DFT results

compound & space group & functional & result \\
\hline
AgCd₃La₄ & Im3̄m, no. 229 & r²SCAN & ρ_calc 6.97 g/cm3; energy relative to the most stable decomposition products 14 meV atom⁻¹; D(EF) 0.97 per eV per atom \\
C₂O₂Ti₃ & R3̄m, no. 166 & r2SCAN+rVV10 & ρ_calc 4.41 g/cm3; energy relative to the most stable decomposition products 136 meV atom⁻¹; cohesive energy per atom 7.03 eV per atom; D(EF) 0.11 per eV per atom \\